| compound | symmetry | system | method | remark | result |
|---|---|---|---|---|---|
| amorphous-phase In2O3 | - | O atom (bonded to 4 In; 2.75 Å from the defect) at an O vacancy holding one H (charge +1; as H on metal; the missing O was bonded to 4 In; nearest metals In at 2.1 Å, In at 2.1 Å, In at 2.4 Å, In at 2.5 Å and In at 3.5 Å) | LAK on r2SCAN geometries | such values missed their lab check; a learned potential made the glass | ¹⁷O NMR quadrupolar coupling parameter C_Q -1.95 MHz |
| rock salt GaN with Be on 8.33% of the cation sites and Ti on 8.33% of the cation sites | - | stress-free, one quasi-random Ga40Be4Ti4N48 cell | HSE06 on r2SCAN+rVV10 geometries | the same calculation in r2SCAN+rVV10 missed its lab check | energy difference from the wurtzite phase, E − E_wurtzite 795.4 meV per formula unit |
| one Cl atom on free-standing monolayer h-BN with a four-atom hole (one N and its three neighbours) whose 6 rim atoms are replaced by O | - | - | HSE06-D3(BJ) on r2SCAN+rVV10 geometries | r2SCAN+rVV10 missed the one such barrier measured; a trap on the path costs more to leave; the atom probably desorbs more easily than it passes; partly strain, at r2SCAN+rVV10's lattice constant | barrier height for translocation through the sheet starting from where it lands 1.25 eV |
| oxygen vacancy with incorporated nitrogen near the interface between amorphous Al2O3 and the amorphous InGa3Zn2O8 beneath it | - | 1.2 Å into the amorphous Al2O3 from interface 1 | HISS | one site in one model; a metastable level in HSE06; the passivant doesn't stay bonded at the defect; includes a wider rearrangement of the stack; an unsure charge correction; the same calculation in HSE06 missed its lab check | +4/+3 CTL referenced to the VBM of amorphous InGa3Zn2O8 2.21 eV |
| AlN (aluminum nitride) | - | substitutional titanium impurity at the aluminum site next to a substitutional oxygen impurity at the nitrogen site (Ti_Al–O_N), charge -1, C1 symmetry, atom: the defect's O, with 3 Al and 1 Ti as neighbours | RPBE at r2SCAN's lattice | - | highest single-atom vibrational wavenumber with all other atoms frozen 605 cm-1 |
| the reaction Co(CO)3(NO)* → Co(CO)2(NO)* + CO* on Co/Si-terminated CoSi(100) precovered with 5.1 CH3 per nm² | - | 1.17 nm² cell | harmonic transition-state theory on rev-vdW-DF2 | this method missed its lab check on clean surfaces' barriers; the surface itself rearranges; the layer rearranges into a higher form than its reference, and a lower one may exist; an adsorbed state may be short-lived; the barrier may be too high, as the path starts above the reactants' lowest state; may be too fast, as any rise to the separated fragments isn't counted | log10 of the forward rate coefficient in s⁻¹ at 200 °C 3.6; log10 of the forward rate coefficient in s⁻¹ at 300 °C 5.1; log10 of the forward rate coefficient in s⁻¹ at 400 °C 6.2 |
| Mo3Si | Pm-3n | dissolved Cr, rich limits set by the pure elements or spontaneous vacancies, ignoring other compounds | r²SCAN | not checked against measurements | equilibrium interstitial diffusion activation energy Q in the Mo-rich limit, measured from its lowest-energy site 6.50 eV; equilibrium interstitial diffusion activation energy Q in the Si-rich limit, measured from its lowest-energy site 6.94 eV |
| ZnO (zinc oxide) | - | hydrogen at an interstitial site next to a zinc monovacancy (H_i–V_Zn), net spin 2 μB at charge +1 and 1 μB at charge 0 | HISS | such values missed their lab check | photon energy of vertical emission on electron capture at charge +1, if radiative 1.58 eV; E_opt (vertical), hole photoionization to the valence band from charge +1 1.88 eV |
| atomic H adsorbed on Ru(10-15) precovered with 1.2 dmpd per nm² | - | 1.69 nm² cell, dmpd: 2,4-dimethylpentadienyl | r2SCAN+rVV10//rev-vdW-DF2 | the same calculation in rev-vdW-DF2 missed its lab check on clean surfaces; the clean surface's cell may differ in width | ΔE_ads relative to the clean surface (positive = weaker adsorption) 0.00 eV |
| cleavage of ZrBr4* into ZrBr3* + Br* on a D0₂₃ ZrAl3(110) slab terminated by Al | - | - | harmonic transition-state theory on optB88-vdW//rev-vdW-DF2 | the same calculation in rev-vdW-DF2 missed its lab check on barriers | log10 of the forward rate coefficient in s⁻¹ at 200 °C 5.0; log10 of the forward rate coefficient in s⁻¹ at 300 °C 6.4; log10 of the forward rate coefficient in s⁻¹ at 400 °C 7.4; log10 of the reverse rate coefficient in s⁻¹ per surface site at 300 °C, for unit coverages of the reacting species 8.6; log10 of the reaction probability per incident gas molecule at 300 °C 0.0 |
| rupture of the Si–N linkage upon HF2⁻ attack on Si(OH)3–NH2 (a molecular model of silicon nitride) in aqueous media | - | no further explicit waters, etchant at 1 mol/L, associative path | LC-ωPBE-D3(BJ)/SMD//B3LYP-D4 | this method missed its lab check; with so few waters the separated reactants lie too high, so the etchant seems too reactive | relative free energy of the product complex (PC) at 25 °C, with the sum of the isolated reactants set to zero -28.6 kJ mol⁻¹ |
| unsupported (0001) slab of corundum-type α-Al2O3 (space group R-3c) containing 7 cation layers | - | indexed on a 4.8 × 4.8 × 13.0 Å cell, 2×2 cell, bare, doped with 1 In for Al per 78 Å² cell, dopants in the second cation layer | r2SCAN+rVV10 | not checked against measurements | solution energy (taking up bixbyite In2O3 and giving off corundum) 1.242 eV per In; doping-induced shift of the dopant-side vacuum level relative to the far-side vacuum level -0.11 eV |
| thermal ALD of Ni2Al3 on Al-terminated Ni2Al3(10-11) from Ni(tmeda)Cl2, then AlCl3, then H2 | - | doses: 10 Pa for 2 s then 100 Pa for 10 s then 100 Pa for 10 s, with 5 s purges, tmeda: tetramethylethylenediamine | a mean-field microkinetic model on optB88-vdW//rev-vdW-DF2 (worse than guessing on published processes) | this model missed its lab check; the precursor already loosens a ligand as it lands; the model has no sink for the precursor's carbon, so any that stays limits growth; no growth of Ni2Al3; that may be false, as this functional puts deposition too far uphill; not yet steady | net areal density of Al atoms added per cycle at 200 °C 0.00 atoms/nm²; net areal density of Ni atoms added per cycle at 200 °C 0.00 atoms/nm² |
| InAl3As4 | P-43m | Nb on In's site, an ordered alloy | r2SCAN with HSE06 band edges | - | zero-phonon transition energy for electron capture by the q = +1 defect 1.45 eV; E_rel (e⁻ capture at q = +1) 0.12 eV; mean phonon energy Eph for capture of an electron by the +1 charge state 37 meV; lower bound on the Huang–Rhys factor S for electron capture in charge state +1 3.3; classical activation energy for non-radiative electron capture by a centre of charge +1 3.54 eV; PL FWHM (300 K, electron capture, initial charge +1) 0.20 eV |
| Pt | Fm-3m | Ag migration by the vacancy mechanism, path: the lowest for long-range travel, on Pt's site, paired with a vacancy of Pt | RPBE | a rival form or path lies close; the same calculation in PBEsol missed its lab check | lowest principal value of the elastic dipole difference, saddle point minus orientation-averaged ground state (positive = expansive) -0.7 eV; middle eigenvalue of ΔP = P_saddle − ⟨P_ground state⟩, with ⟨ ⟩ the average over orientations (positive for lattice expansion) 3.2 eV; ΔP_max, largest principal elastic dipole of the transition state after subtracting the orientation-averaged ground-state dipole (positive for dilatation of the crystal) 9.2 eV |
| monoclinic HfO2 | No. 14 | substitutional nitrogen impurity at the oxygen site next to a substitutional indium impurity at the hafnium site (N_O–In_Hf), charge -1, spin 1/2, on the O site with 3 Hf at a mean 2.08 Å, about C1 symmetry, nucleus: Hf with 6 O at 2.04 to 2.25 Å and 1 N at 2.16 Å, 2.16 Å from the atom with the most spin | HSE | this charge is never the stable one | Voronoi atomic spin population ρ -0.005 electrons; atomic s spin population ρs (PAW sphere) -0.001 electrons; p-orbital spin population in the atom's PAW sphere -0.001 electrons; integrated d spin density inside the atomic PAW sphere -0.008 electrons |
| single Ru atom adsorbed at the B step edge (triangular microfacet) of Hf(0001) | - | - | transition-state theory on r2SCAN+rVV10 with PBEsol's prefactor | this method missed its lab check on barriers; the adatom is metastable, as it's lower once it enters or rearranges the surface; the slab's magnetism may be an artefact; only a scale, as the barrier is under 3 kT | hopping rate per path along the step edge, at its foot, at 400 °C 1.9e+11 s⁻¹ |
| zinc-blende GaAs | F-43m | Na on Ga's site, net spin 0 μB at charge 0 and 1 μB at charge -1 | DD-r2SCAN | the spin is unsure; may be a broken-symmetry spin state | charge-state transition level (0/−) referenced to the VBM 0.22 eV; charge-state transition level (0/−) under the CBM 1.12 eV |
| gas-phase abstraction Ru(dmbd)(CO)3 + Br → Ru(CH3C(CH2)C(CH2)CH2)(CO)3 + HBr | - | dmbd: 2,3-dimethylbutadiene | ωB97M-V//ωB97X-D3(BJ) | this method missed its lab check on transition metals' reaction enthalpies | ΔH_rxn at 298 K 32.4 kJ mol⁻¹; ΔG of reaction at 100 °C and 1 bar 20.9 kJ mol⁻¹; ΔG of reaction at 200 °C and 1 bar 17.5 kJ mol⁻¹; ΔG of reaction at 300 °C and 1 bar 14.0 kJ mol⁻¹; ΔG of reaction at 400 °C and 1 bar 10.4 kJ mol⁻¹ |
| orthorhombic Mo2C (molybdenum carbide) | No. 60 | substitutional iron impurity at the molybdenum site (Fe_Mo), rich limits set by the pure elements or spontaneous vacancies, ignoring other compounds | RPBE on r2SCAN geometries | not checked against measurements | defect formation energy of dissolved Fe, Mo-rich chemical potentials, bulk Fe reference 0.84 eV; defect formation energy of dissolved Fe, C-rich chemical potentials, bulk Fe reference 0.57 eV |
| supported In_4 cluster on bare RuO2(110) | - | lowest heaped or upright form | GGA-PBEsol | the slab's magnetism may be an artefact | shortest intracluster In–In distance 2.88 angstrom; minimum distance to surface O atoms 2.08 angstrom; net Bader charge of the cluster 2.16 e; cluster-projected net spin moment, Hirshfeld scheme 0.0 Bohr magnetons; binding energy of the cluster to the surface, relative to the free cluster in the same frozen geometry (positive if bound) 6.82 eV |
| 3C-SiC | No. 216 | substitutional zinc impurity at the silicon site (Zn_Si), net spin 1 μB at charge -1 and 0 μB at charge -2 | HISS | from an extrapolated curve; such barriers missed their lab check, and real ones can be far lower | Eb,p (classical, CC diagram, q = -2 before capture) 1.08 eV |
| interstitial H in amorphous In-Sn-O with an In/Sn atomic ratio of 5/1 | - | mean over O sites bonded to 4 In | r²SCAN | a learned potential made the glass; not checked against measurements | relative energy with respect to the average oxygen site, charge +1 0.03 eV |
| interstitial C near the interface of SiO2 on the polar faces of 4H-SiC (model 3) | - | 1.3 Å into the amorphous SiO2 from interface 1, the Si face, (0001), of 4H-SiC against SiO2, bonded to 1 O + 1 Si at charge +2, bonded to 1 O + 2 Si at charge -2 | HSE | one site in one model; one charge is only metastable; includes a wider rearrangement of the stack; this method missed its lab check; includes rebonding | optical transition level for charge +2 → +1 above EV of 4H-SiC 1.59 eV; reorganisation energy released in charge state +1 after vertical charge transition from +2 1.71 eV; mass-weighted displacement ΔQ between charge states +2 and +1 5.6 amu^½ Å |
| (CH3)3CNH2 on Hf/N-terminated HfN(100) | - | - | rev-vdW-DF2 | - | nearest surface Hf distance from adsorbate N 2.41 angstrom; d(C–C) in the adsorbate 1.53 angstrom; r(C–N) within the adsorbate 1.50 angstrom |
| gaseous AlMe2(iBu) | - | name: isobutyldimethylaluminium | G0W0@ωB97X-D3(BJ)//ωB97X-D3(BJ) | not checked against measurements | binding energy of occupied level 8, counted from the highest, with levels of like energy grouped 13.6 eV; binding energy of occupied level 9, counted from the highest, with levels of like energy grouped 13.8 eV; binding energy of occupied level 10, counted from the highest, with levels of like energy grouped 14.5 eV; binding energy of occupied level 11, counted from the highest, with levels of like energy grouped 15.0 eV; binding energy of occupied level 12, counted from the highest, with levels of like energy grouped 15.8 eV; binding energy of occupied level 13, counted from the highest, with levels of like energy grouped 18.6 eV |
| otherwise clean InSb(110) | - | reaction AsH2C(CH3)3(g) + CH3* → AsHC(CH3)3* + CH4(g) (exchange with a surface group; the molecule's H atom bonds to the surface group's C atom, and the rest of the molecule stays on the surface) at a surface In atom, a neighbouring Sb bears H, 1.80 nm² cell | r2SCAN+rVV10 | - | QTAIM (Bader) charge of the reacting In atom at the transition state 0.71 e; QTAIM (Bader) charge of the reacting C atom at the transition state -0.41 e; QTAIM (Bader) charge of the reacting As atom at the transition state 0.27 e; QTAIM (Bader) charge of the reacting H atom at the transition state 0.15 e |
| non-crystalline Ga-Zn oxide of metal composition Ga:Zn = 1:2 | - | O atom (bonded to 1 Ga and 2 Zn; 2.43 Å from the defect) at an O vacancy (charge +2; the missing O was bonded to 1 Ga and 2 Zn; nearest metals Zn at 2.1 Å, Zn at 2.1 Å, Ga at 2.5 Å, Zn at 2.9 Å and Zn at 3.3 Å) | LAK on r2SCAN geometries | such values missed their lab check; a learned potential made the glass; includes a lasting rearrangement of the glass | ¹⁷O NMR quadrupolar coupling parameter C_Q 4.27 MHz |
| cubic Rh | No. 225 | kink in the A step (close-packed, with a square microfacet) on the (111) surface, unreconstructed, from the vicinal (15 13 23) surface with kinks 12.0 Å apart and terraces 8.7 Å wide, for the Rh atom with 11 neighbours within 3.20 Å | GGA-PBEsol | - | displacement u⊥ from the bulk lattice site (normal to the vicinal plane, positive outwards) 0.04 angstrom; average change from bulk in the lengths of bonds to neighboring atoms -0.3 %; occupied d-band center relative to the Fermi level -2.93 eV |
| 3-atom iron cluster on the (100) surface of copper | - | unreacted with the surface | RPBE | the same calculation in r2SCAN+rVV10 missed its lab check | energy change on going from the flat-lying to the heaped or upright form 0.94 eV |
| cubic C | No. 227 | vacancy next to a vacancy (V_C–V_C), charge -1, spin 1/2, about Cs symmetry, nucleus: C with 4 C at 1.54 to 1.55 Å, 2.46 Å from the atom with the most spin, mean of 4 alike | PBEsol on HSE06 geometries | may be spin-contaminated | A_iso(¹³C) 19.4 MHz; axial component b of the carbon-13 hyperfine tensor (A∥ = a + 2b) 2.63 MHz; Voronoi atomic spin population ρ 0.021 electrons |
| adlayer of dmbd on Al/Ru-terminated RuAl(110) | - | 1.01 nm² cell, dmbd: 2,3-dimethylbutadiene | rev-vdW-DF2 | not checked against measurements; a forced packing, past saturation | mean energy of adsorption per adsorbed species at 3.9 nm⁻² (more negative = stronger binding, zero = unbound) -0.80 eV |